* tetragonal Rh2TiHf3 in P4mm, -2.25% (001) biaxial strain: PET-OMAD-S (machine-learned potential) lowest zone-center optical phonon frequency (negative if imaginary) 67.11 1/cm
* monoclinic Ca2Sr2BaO5 in C2/m: r2SCAN meta-GGA lowest zone-center optical phonon frequency (negative if imaginary) 72.35 1/cm, average high-frequency dielectric constant 3.641, mean long-wavelength refractive index 1.908
* CdCl2-type nickel dioxide: r2SCAN+D3(BJ) lowest zone-center optical phonon frequency (negative if imaginary) 531.6 1/cm
* cubic Ru7Ir in Fm-3m: PET-MAD-S 1.6 (machine-learned potential) lowest zone-center optical phonon frequency (negative if imaginary) 68.59 1/cm
* rhombohedral Sc3C2 in R-3m: HISS lowest zone-center optical phonon frequency (negative if imaginary) 133.4 1/cm
* D022 Pt3V, [110] axis strained uniaxially by -0.75%: MEAM (force field) lowest zone-center optical phonon frequency (negative if imaginary) 126.6 1/cm
* Ag2ZnGeTe4 in I-4: PET-OMAD-S (machine-learned potential) lowest zone-center optical phonon frequency (negative if imaginary) 28.75 1/cm, κl,avg (300 K) 1.465 W m-1 K-1, κ_lat ⊥ c at room temperature 1.492 W m-1 K-1, c-axis lattice thermal conductivity at room temperature 1.409 W m-1 K-1, lattice thermal conductivity (κxx + κyy + κzz)/3 at room temperature with one isotope per element 1.472 W m-1 K-1
* rhombohedral Ga4P3As in R-3m, fixed In4P3As cell: HSE06 hybrid DFT lowest zone-center optical phonon frequency (negative if imaginary) -122.6 1/cm